In the lab, unstrained WS2 (P63/mmc) shows a band gap of 1.35 eV (indirect, bulk). Within AM05, WS2 in I-42d (on the lattice of SnS2) is found to have a calculated energy band gap of 0.0 eV.
TaNbGe in P3m1 was studied in LDA (VWN), where its DOS near E<sub>F</sub> (about ±0.2 eV) equals 0.541 states/eV per atom and its mean Fermi speed equals 4.219 10⁵ m/s.
Experiment gives SiO2 (amorphous) an electron mass of 0.5 m_e (film, tunnelling effective mass, thermally grown thin oxide, Fowler-Nordheim tunnelling). SiO<sub>2</sub> in Pccn ((100) plane strained biaxially by +2%) was studied in PBEsol, where its electron effective mass m* equals 0.51 m₀.
Within HSEsol, an isolated sheet of Fe<sub>2</sub>SeTe is found to have a total magnetic moment per atom of 1.5 μ_B/atom.
In the lab, AlAs (F-43m) at ambient pressure shows an electronic permittivity of 8.16 (300 K). zinc-blende AlAs in F-43m (at 6 GPa) was studied in PBE, where its average high-frequency dielectric constant equals 9.120.
W<sub>4</sub>SeTe<sub>7</sub> in P3m1 (ε = -3% along [1-100], all other strain components zero) was studied in rev-vdW-DF2, where its σ (uniaxial, tension positive) equals -4.705 GPa.
SrCaHfIrO6 in I-4 was studied in r2SCAN (remark: doubtful: it includes the strain energy of another functional's geometry), where its heat of formation equals -2.8 eV atom⁻¹.
As measured, Si0.5Ge0.5 (alloy, amorphous) has an optical gap of 1.43 eV (film, hydrogenated a-Si,Ge:H, about 50 at.% Ge, magnetron sputtered, Tauc plot). SiGe in Pmna was studied in B3PW91, where its calculated energy band gap equals 1.5 eV.
Within r2SCAN, CsNaGe2Br6 in Pm is found to have a heat of formation of -1.2 eV atom⁻¹.
VTaN<sub>2</sub> in P-6m2 was studied in PBE, where its B<sub>0</sub> equals 327 GPa.
WSTe in R3m was studied in PBE+D3(BJ), where its calculated energy band gap equals 0.5 eV.
Within optB88-vdW, TaP in P-6m2 is found to have a DOS near E<sub>F</sub> (about ±0.2 eV) of 0.155 states/eV per atom and a mean Fermi speed of 4.025 10⁵ m/s.
Within r2SCAN, Mo<sub>3</sub>Nb<sub>3</sub>C<sub>4</sub> in P4mm is found to have a unit-cell edge length a of 3.133 Å, a unit-cell edge length c of 12.54 Å, a D<sub>calc</sub> of 8.295 g/cc, an avg. NN distance r<sub>NN</sub> of 2.104 Å, a shortest Nb nearest-neighbour distance of 2.117 Å and a longest Nb bond length in the first coordination shell of 2.216 Å.
Al<sub>2</sub>SeS in R3m was studied in SevenNet-l3i5+D3(BJ) (machine-learned potential) (remark: without LO-TO splitting), where its highest Γ-point phonon frequency equals 552 cm^-1.
TaNb4N5 in Cm was studied in PET-MAD-S 1.6 (machine-learned potential), where its G<sub>H</sub> equals 205.5 GPa, its aggregate Young's modulus Y (VRH) equals 490.5 GPa, its Poisson's ratio (Voigt–Reuss–Hill average) equals 0.194, its longitudinal sound velocity v<sub>l</sub> (polycrystalline) equals 7.553 km s⁻¹, its polycrystalline transverse sound velocity equals 4.656 km s⁻¹ and its elastic-constant Debye temperature T<sub>D</sub> equals 689.6 K.
SnGeSi<sub>12</sub> in R3m was studied in PBEsol, where its mean atomic volume equals 21 Å3/atom.